Crystal & Case & Functional & Remark & Substrate broken-bond count (final state) \\
\hline
clean (100)-oriented tungsten surface & one impact of a neutral 15 eV He atom, incident along the normal, on a line that passes 1.08 Å from W at the top and 1.44 Å from W 1.5 Å below the top, slab at 0 K & r²SCAN molecular dynamics & not checked against measurements; one trajectory, not a mean & 0.00 \\